crystal  method  remark  activation energy (E_a) relative to the adsorbed reactant state [eV]
Mo–F bond scission of MoF* to Mo* + F* over the Si termination of Mo5Si3(110)  r2SCAN+rVV10//rev-vdW-DF2  the same calculation in rev-vdW-DF2 missed its lab check  1.46